Simulation summary

| Formula | System | Method | Remark | Energy of the transition state with respect to the separated reactants [eV] | ΔE‡ (from the adsorbed state) [eV] | Transition-state energy difference between the inhibited and uninhibited surfaces (inhibited − uninhibited, each at its best site) [eV] |
|---|---|---|---|---|---|---|
| amorphous SiO₂ film surface with an areal OH density of 4.1/nm² | reaction Ru(tmm)(CO)3 → Ru(tmm)(CO)2* + CO (Ru(tmm)(CO)3 = tricarbonyl(trimethylenemethane)ruthenium) at a full inhibitor layer of butanoic acid (bound by nPrCOOH + OH* → C4H7O2* + H2O; 3.4 per nm²), 1.45 nm² surface unit cell | optB88-vdW//r2SCAN+rVV10 | not checked against measurements; an unconfirmed saddle; one patch of a glass that a learned potential made; the slab has a lower form | 1.00 | 1.94 | 0.30 |